[r2SCAN on HSE06 geometries] rutile titanium(IV) oxide (P42/mnm), pair made of a Mg-on-Ti substitution and an O-site vacancy, q = -1, S = 1/2, approximately C1 symmetry: total net spin on magnesium atoms = 0.00 electrons, total net spin on oxygen atoms = 0.01 electrons, total net spin on titanium atoms = 0.99 electrons
[PBEsol on HSE06 geometries] monoclinic zirconium oxide (P21/c), pair made of a Mg-on-Zr substitution and a Nb-on-Zr substitution, q = -2, S = 1/2, approximately C1 symmetry: total net spin on magnesium atoms = 0.00 electrons, total net spin on niobium atoms = 0.64 electrons, total net spin on oxygen atoms = 0.23 electrons, total net spin on zirconium atoms = 0.14 electrons
[DD-PBE0 on HSE06 geometries] beta-trisilicon tetranitride, pair made of a Mg-on-Si substitution and a P-on-Si substitution, q = 0, S = 1/2, approximately C1 symmetry: total net spin on magnesium atoms = 0.00 electrons, total net spin on nitrogen atoms = 0.99 electrons, total net spin on phosphorus atoms = 0.00 electrons, total net spin on silicon atoms = 0.01 electrons
[r2SCAN on HSE06 geometries] MgO (Fm-3m), Sc on Mg's site next to Sc on Mg's site, charge 0, spin 1, about D2h symmetry: total net spin on magnesium atoms = 0.12 electrons, total net spin on oxygen atoms = 0.38 electrons, total net spin on scandium atoms = 1.50 electrons